formula, space group, theory, result
ZrWRh6, "P4/mmm, no. 123", r2SCAN, closest Rh–Rh contact distance 2.65 angstrom; distance between the nearest tungsten and rhodium atoms 2.70 angstrom; distance between the nearest zirconium and rhodium atoms 2.75 angstrom
TiAuGaAl, "Pmmm, no. 47", r2SCAN, average volume per atom 15.8 Å³ per atom